Calculated properties

Formula	Space group	Functional	Remark	Result
La3IrSi2 (lanthanum iridium silicide)	Pnma	r²SCAN	-	zz component of the Ir electric-field-gradient tensor in its principal axis system 54.1 ×10²¹ V/m²; η of the EFG at Ir 0.25; size of the Ir NMR quadrupolar coupling CQ 1067 MHz; highest ν_NQR(Ir) 539 MHz
Rb4U3S10 (rubidium uranium sulfide)	Cmmm	r2SCAN+rVV10	-	magnetization 0.023 T
V4Mn3Ni	Pmmm	r2SCAN + spin-orbit coupling	-	orbital magnetic moment of nickel with spins along the b axis 0.011 μB
Ba3Mg2Cu2P4	P-3m1	r2SCAN + spin-orbit coupling	The undoped crystal's own electrons and holes change the coefficient by 10 μV/K or more up to 10¹⁸ per cm³ at 300 K, up to 10¹⁹ at 600 K and up to 10²⁰ at 900 K, and the second set's often at heavier doping and lower temperature too. Those values hang on the gap, and on giving electrons and holes the same relaxation time. r2SCAN usually makes a gap too narrow. HSE06 gives these bands a gap of 0.72 eV	intrinsic Seebeck coefficient along the c axis at 900 K -308 μV K⁻¹